Calculated properties

When the O hop across the O-Si⁴⁺-O unit at site 76 (Si-O-Si bridges of 137° and 158°) in model A of amorphous SiO₂ is calculated with PET-MAD (a learned potential), the net energy change on hopping is 0.543 eV and the migration barrier E_m is 1.82 eV.

When Si hopping along Si⁰-Si²⁺-O at a Si(001)/SiO2 interface, model A (entry 55: Si-Si 2.37 Å, Si-O-Si 148°) is calculated with PET-MAD (a learned potential), the net energy change on hopping is -1.23 eV and the migration barrier E_m is 0 eV.